DFT results

InGaZnO4 (R3m) with V on 11.1% of the In sites (1.4×10²¹ cm⁻³), crystal with Ga and Zn in separate layers, periodic array of neutral dopants, at the undoped r2SCAN lattice, site symmetry m, no spin-orbit coupling; r2SCAN (remark: not checked against measurements; another form is close in energy, and other methods may prefer it; the relaxation didn't fully converge); zone-folding-corrected conduction-band group velocity relative to the undoped band's, at the Fermi level that one electron per dopant would give 0.95; spectral weight retained by the unfolded CB at the energy that one electron per dopant would fill it to 93 %; proportion of conduction-band wavefunction weight on V sites at EF assuming one electron per dopant 4.0 %; wavefunction weight of the undoped conduction band on the replaced atom, at the nominal Fermi level for one electron per impurity atom 3.0 %